According to r2SCAN, an O atom (bonded to 1 In, 1 Ga and 2 Zn; to 1 In, 1 Ga and 1 Zn without the defect; 2.58 Å from the defect) at an O vacancy (charge 0; the missing O was bonded to 1 In, 1 Ga and 1 Zn; nearest metals Ga at 1.6 Å, In at 1.8 Å, Zn at 1.9 Å, Zn at 3.1 Å and Zn at 3.1 Å) in low-density amorphous InGaZnO4 (5.53 g/cm³) (remark: such values missed their lab check; a learned potential made the glass; includes a lasting rearrangement of the glass) has a nuclear quadrupole coupling constant C_Q of ¹⁷O of 6.34 MHz and an asymmetry ηQ of the quadrupole coupling tensor of 0.69.
At the rev-vdW-DF2 level, SiHCl2* → SiCl2* + H* on Mo(321) (remark: this method missed its lab check; a reactant or product has no intact minimum; further bonds break past the saddle) shows an activation energy from the adsorbed reactant of 0.11 eV.